Simulation summary

HSE06 on r2SCAN+rVV10 geometries gives titanium-doped tetragonal-phase HfO2 (P42/nmc), doping level 6.25% of cation sites (lattice-matched to the polar phase's (111) plane under -1% biaxial strain, own minimum-energy orientation, cation disorder from a single Hf30Ti2O64 SQS) (remark: the same calculation in r2SCAN+rVV10 missed its lab check; the tetragonal cell is distorted, and is tetragonal only on average) a ΔE relative to the polar Pca2_1 film of 32.5 meV per formula unit.
rev-vdW-DF2 predicts that Ti(CH3)I3 adsorbed on Al-terminated γ-TiAl(110) (remark: this method missed its lab check) has a formation energy referenced to solid Ti and gas-phase CH4, HI and H2 of -5.09 eV.
r2SCAN+rVV10//rev-vdW-DF2 predicts that RhF4* on Rh(111) (remark: the same calculation in rev-vdW-DF2 missed its lab check on binding energies; the slab's lower magnetic state isn't used) has a ΔG_ads (harmonic approximation, 200 °C, 10 Pa) of -3.21 eV, a ΔG_ads (harmonic approximation, 300 °C, 10 Pa) of -2.94 eV and a ΔG_ads (harmonic approximation, 400 °C, 10 Pa) of -2.67 eV.
ωB97M-V//ωB97X-D3(BJ) gives the Cl⁻ + Hf(SiCl3)Cl2 dissociation channel of isolated Hf(SiCl3)Cl3⁻ (remark: not checked against measurements) a dissociation energy at 0 K of 3.87 eV.
rev-vdW-DF2 predicts that C-covered Al3Ti(110) surface with Al termination (atomic C adlayer) (surface cell area 1.4 nm²) (remark: the surface itself rearranges; at best metastable in rev-vdW-DF2; lies above a mixture of thinner and denser layers in rev-vdW-DF2) has a work function at a coverage of 6.4 per nm² of 4.29 eV.
r2SCAN on r2SCAN+rVV10 geometries gives the reaction Si-O + H2O → Si-OH + H-O of one molecule with one Si-O bond in a-SiO2 with a low mass density (for cleavage of one 1.63 Å bond chosen for its low transition- and final-state energies, with attack on Si bound to 4 O and the leaving O bridging 2 Si at 160°) (remark: not checked against measurements; the glass is a bond-switching model) an energy of the unreacted molecule adjacent to the bond vs. the isolated molecule and guest-free glass of -0.39 eV.
PBE0-D3(BJ)/SMD//B3LYP-D4 gives the aqueous cleavage of the Ge-S bond of GeH2(OH)-SGeH3 (a cluster model of GeS2) by acid hydrolysis with H3O⁺ (3 further explicit waters, etchant at 1 mol/L, direct path with no adduct) (remark: this method missed its lab check; probably too high, as the hydronium must stay beside the bond) an activation free energy at 25 °C (largest rise from the reactants or any earlier minimum) of 96.4 kJ/mol and a lg(k/s⁻¹) per bond from Eyring theory at 25 °C and c(etchant) = 1 mol/L of -4.1.
transition-state theory on ωB97M-V//r2SCAN+rVV10 predicts that the reaction SiCl4(g) + H* → SiCl3* + HCl(g) (exchange with a surface group; the two bonds swap partners) at a surface Si atom that is rebonded to a step on stepped H-covered Si(001)-(2×1) with SB steps of the rebonded type (4.73 nm² surface cell) (remark: not checked against measurements; a lower path may exist) has a log10 of the reaction rate per free site in s⁻¹ from the gas at 1 Torr and 400 °C of -10.6, a log10 of the reaction rate per free site in s⁻¹ from the gas at 1 Torr and 600 °C of -7.5, a log10 of the reaction rate per free site in s⁻¹ from the gas at 1 Torr and 800 °C of -5.5, a log10 of the reaction rate per free site in s⁻¹ from the gas at 1 Torr and 1000 °C of -4.1, a log₁₀ of the first-order rate constant for reaction from the adsorbed state, in s⁻¹, at 400 °C of -3.0 and a log₁₀ of the first-order rate constant for reaction from the adsorbed state, in s⁻¹, at 600 °C of 0.7.